First-principles data

## tetragonal RuPt in P4/mmm
r²SCAN results
remark: doubtful
ΔH_mix from the Fm-3m end members Pt and Ru: 19.66 meV/atom

## cubic Ru3Pt in Pm-3m
DFT-LDA results
remark: doubtful
ΔH_mix from the Fm-3m end members Pt and Ru: -21.39 meV/atom